Simulation summary

Task: estimate the DFT (PBEsol) result for fcc calcium.
Answer: lattice constant a 5.455 Å, mass per unit volume 1.639 g/cm3, mean nearest-neighbor separation 3.858 Å, shortest Ca nearest-neighbour distance 3.858 Å and longest Ca–X distance (X = first-shell neighbor) 3.858 Å
When it is measured, a = 5.582 Å (293 K) and the density is 1.54 g/cm³ (given as relative density).

Task: estimate the DFT (PBEsol) result for Pd2CuIn (P3m1, trigonal).
Answer: lattice constant a 2.902 Å, lattice constant c 8.495 Å, mass per unit volume 10.49 g/cm3 and mean nearest-neighbor separation 2.657 Å

Q: What does DFT (PBEsol) give for diniobium carbide (P-3m1, trigonal) (at 6 GPa)?
A: The lattice constant a is 3.085 Å, the lattice constant c is 4.905 Å, the mass per unit volume is 8.123 g/cm3, the mean nearest-neighbor separation is 2.167 Å, the shortest Nb nearest-neighbour distance is 2.167 Å and the longest Nb–X distance (X = first-shell neighbor) is 2.167 Å.
When Nb2C (Mo2C type, P-3m1) at ambient pressure is measured, the density is 7.85 g/cm³ (x-ray). When Nb2C (Mo2C type, pseudohexagonal, P-3m1) at ambient pressure is measured, a = 3.128, c = 4.974 Å.

Task: estimate the DFT (PBEsol) result for Mg2Pb (Fm-3m).
Answer: lattice constant a 6.827 Å, mass per unit volume 5.339 g/cm3, mean nearest-neighbor separation 2.956 Å and average distance d_avg from Pb to the 8 nearest atoms 2.956 Å
As measured, it has a = 6.84 Å (fluorite type) and a density of 5.1 g/cm³ (antifluorite).